DFT results

At the PET-OMAD-S (machine-learned potential) level, the (001) face of orthorhombic PdSi (Pmmn, orthorhombic) (15.0 Å film) shows an E$_{surf}$ of 1.2 J/m2.

At the LDA level, the (11-20) face of trigonal CaGaGeH (P3m1, trigonal) (8.3 Å film) (remark: doubtful: it includes the strain energy of another functional's geometry) shows an E$_{surf}$ of 1.0 J/m2.

According to r2SCAN+rVV10, the (100) face of tetragonal LiFeP (P4/nmm, tetragonal) (7.3 Å film) (remark: doubtful: it includes the strain energy of another functional's geometry) has an E$_{surf}$ of 1.9 J/m2.

According to PBEsol, the (11-20) face of rhombohedral MgZnTe$_2$ (R3m, rhombohedral) (8.8 Å film) has an E$_{surf}$ of 0.3 J/m2.

According to PBEsol, the (11-20) face of 1T-PdTe$_2$ (4.0 Å film) has an E$_{surf}$ of 0.6 J/m2.

At the PBE+D3(BJ) level, the (001) surface of bridgmanite (MgSiO3) (Pnma) (9.5 Å film) (remark: doubtful: it includes the strain energy of another functional's geometry) shows an E$_{surf}$ of 1.7 J/m2.

According to SevenNet-l3i5 (machine-learned potential), the (110) face of orthorhombic HfTiSi$_4$ (F222, orthorhombic) (6.3 Å film) has an E$_{surf}$ of 2.1 J/m2.

According to PBEsol, the (010) face of monoclinic ZrTaN$_2$ (C2/m, monoclinic) (4.6 Å film) has an E$_{surf}$ of 2.6 J/m2.

According to r2SCAN, the (100) face of orthorhombic CoNi$_2$Si$_6$ (Immm, orthorhombic) (5.6 Å film) (remark: doubtful: it includes the strain energy of another functional's geometry) has an E$_{surf}$ of 1.7 J/m2.

At the WC level, the (110) surface of VMn (Pm-3m) (8.1 Å film) (remark: doubtful: it includes the strain energy of another functional's geometry) shows an E$_{surf}$ of 3.4 J/m2.

At the PET-MAD-S 1.6 (machine-learned potential) level, the (11-20) surface of TiSi3C4 (P3m1) (6.3 Å film) shows an E$_{surf}$ of 2.4 J/m2.

According to SevenNet-0 (machine-learned potential), the (110) surface of CrB4 (Immm) (9.6 Å film) has an E$_{surf}$ of 2.4 J/m2.

At the SevenNet-0 (machine-learned potential) level, the (100) face of orthorhombic LaSn$_2$ (Cmmm, orthorhombic) (4.5 Å film) shows an E$_{surf}$ of 0.7 J/m2.

According to PBE, the (100) face of monoclinic Ru$_2$GaP (P2$_1$, monoclinic) (9.5 Å film) has an E$_{surf}$ of 1.9 J/m2.

At the PBEsol level, the (11-20) face of WZ AlAs (8.0 Å film) shows an E$_{surf}$ of 0.7 J/m2.

According to PET-OMat-S (machine-learned potential), the (0001) face of rhombohedral GaAlO$_3$ (R-3, rhombohedral) (17.7 Å film) has an E$_{surf}$ of 0.9 J/m2.